r²SCAN gives lanthanum monogermanide (space group Cmcm, No. 63) an average energy of a set of vacancies of 1.69 eV.

r²SCAN gives BaMg2In2 (space group I4/mmm, No. 139) an average energy of a set of vacancies of 1.36 eV.

r²SCAN gives Sc6CoCu5 (space group Immm, No. 71) an average energy of a set of vacancies of 1.41 eV.

r²SCAN predicts that SrCu2Al3 (space group Cmcm, No. 63) has an average energy of a set of vacancies of 1.47 eV.

r²SCAN gives La2Ni3Ge5 (space group Ibam, No. 72) an average energy of a set of vacancies of 1.07 eV.

r²SCAN predicts that Ti4VGe3 (space group I4/mcm) has an average energy of a set of vacancies of 1.97 eV.

r²SCAN gives La6AlSi2 (space group Immm, No. 71) an average energy of a set of vacancies of 1.27 eV.